Relaxed structures from a DFT study of these cases:
- solid Os(C11H18)(cod) (C11H18 has SMILES C=C(CC(C)=C([CH2-])C)[C-](C)C); molecular crystal, hypothetical packing copied from the Ru analogue
- gaseous Os(C11H18)(cod) (C11H18 has SMILES C=C(CC(C)=C([CH2-])C)[C-](C)C); hypothetical packing copied from the Ru analogue

They can include metastable forms, forms that only their symmetry keeps from distorting, and reference structures, such as a clean host or a free molecule. Many lattices were held, and may come from another functional.

The crystal (OsC19H30), relaxed in rev-vdW-DF2 with the lattice free:
{"group": "P2_1/c", "cell": {"a": 7.333, "b": 11.531, "c": 18.97, "beta": 102.56}, "sites": [["C", "4e", 0.0008, 0.1235, 0.5796], ["C", "4e", 0.0035, 0.6663, 0.7248], ["C", "4e", 0.0827, 0.739, 0.2784], ["C", "4e", 0.151, 0.6087, 0.4784], ["C", "4e", 0.1567, 0.0405, 0.3747], ["C", "4e", 0.158, 0.5902, 0.705], ["C", "4e", 0.1812, 0.5825, 0.904], ["C", "4e", 0.2264, 0.6613, 0.2663], ["C", "4e", 0.3077, 0.6666, 0.1987], ["C", "4e", 0.3129, 0.6758, 0.4604], ["C", "4e", 0.3355, 0.5899, 0.7649], ["C", "4e", 0.3592, 0.6156, 0.9495], ["C", "4e", 0.3746, 0.7138, 0.0039], ["C", "4e", 0.3809, 0.0052, 0.8961], ["C", "4e", 0.418, 0.1739, 0.1002], ["C", "4e", 0.4267, 0.618, 0.4205], ["C", "4e", 0.4813, 0.0824, 0.5764], ["C", "4e", 0.4907, 0.6687, 0.7679], ["C", "4e", 0.4916, 0.7352, 0.2134], ["H", "4e", 0.0011, 0.7132, 0.9394], ["H", "4e", 0.0195, 0.2035, 0.1925], ["H", "4e", 0.0418, 0.0666, 0.5385], ["H", "4e", 0.044, 0.5838, 0.4303], ["H", "4e", 0.0562, 0.0441, 0.3223], ["H", "4e", 0.0809, 0.6582, 0.5144], ["H", "4e", 0.0871, 0.2048, 0.8242], ["H", "4e", 0.0892, 0.1113, 0.7507], ["H", "4e", 0.0978, 0.0949, 0.4126], ["H", "4e", 0.107, 0.5, 0.6961], ["H", "4e", 0.114, 0.1171, 0.6283], ["H", "4e", 0.1904, 0.618, 0.6533], ["H", "4e", 0.2021, 0.5272, 0.5068], ["H", "4e", 0.2051, 0.7047, 0.1534], ["H", "4e", 0.221, 0.5736, 0.2873], ["H", "4e", 0.2306, 0.0231, 0.8786], ["H", "4e", 0.286, 0.6982, 0.0431], ["H", "4e", 0.2864, 0.0823, 0.3682], ["H", "4e", 0.3215, 0.2259, 0.0605], ["H", "4e", 0.3314, 0.5774, 0.1817], ["H", "4e", 0.3443, 0.1092, 0.5457], ["H", "4e", 0.3476, 0.1229, 0.1352], ["H", "4e", 0.3697, 0.1329, 0.7102], ["H", "4e", 0.376, 0.5027, 0.7852], ["H", "4e", 0.3913, 0.1763, 0.264], ["H", "4e", 0.4343, 0.0631, 0.9426], ["H", "4e", 0.4505, 0.0292, 0.8524], ["H", "4e", 0.4775, 0.2298, 0.8373], ["H", "4e", 0.4796, 0.001, 0.6057], ["H", "4e", 0.4799, 0.2207, 0.4648], ["Os", "4e", 0.343, 0.713, 0.8501]]}

A free molecule (19 C, 30 H and 1 Os atoms), relaxed in rev-vdW-DF2:
50
pbc="F F F"
H 0.795 3.079 -0.855
H -0.794 2.848 -0.124
H -0.657 3.48 -1.785
H 1.71 1.565 -2.603
H 0.341 2.154 -3.565
H 0.651 0.414 -3.444
H -1.358 2.269 2.103
H -3.081 1.903 2.28
H -2.531 2.919 0.938
H -2.882 -0.439 3.236
H -1.307 0.369 3.274
H -1.396 -1.412 3.176
H 1.858 -2.201 2.747
H 3.006 -1.509 1.613
H 3.591 0.818 0.773
H 2.708 1.623 -0.526
H 2.389 -3.51 0.441
H 0.767 -3.506 1.141
H 3.557 -1.278 -0.359
H 3.472 -0.205 -1.745
H -3.008 1.91 -0.985
H -3.46 0.195 -0.969
H -2.455 -1.894 -0.226
H -1.54 -2.542 1.208
H -0.558 -1.013 -2.911
H -2.127 -1.459 -2.082
H 0.482 -0.344 2.524
H 1.097 1.592 1.267
H 0.4 -2.938 -1.178
H 1.446 -1.145 -2.343
C -0.238 2.755 -1.059
C 0.665 1.35 -2.876
C -2.275 2.036 1.537
C -1.854 -0.475 2.832
C 1.945 -1.785 1.73
C 2.73 0.704 0.083
C 1.536 -2.849 0.699
C 2.924 -0.514 -0.841
C -2.63 0.896 -0.775
C -1.781 -1.664 0.601
C -1.271 -0.782 -2.118
C 1.061 -0.542 1.621
C 1.432 0.624 0.867
C 0.954 -2.223 -0.556
C 1.585 -1.127 -1.257
C -0.233 1.36 -1.65
C -2.145 0.795 0.674
C -1.947 -0.438 1.326
C -1.438 0.548 -1.655
Os -0.137 -0.409 -0.204
